First-principles data

## 4H-silicon carbide, complex formed by F at an interstitial site and a vanadium-on-Si substitution, 4H polytype, charge +2, on the Si site with 4 C at 1.88 to 1.89 Å, atom: V with 1 F at 1.88 Å, 4 C at 1.92 to 2.05 Å and 3 Si at 2.51 to 2.52 Å, part of the defect
DFT-r2SCAN results
V Bader charge q (ground state): 1.63 e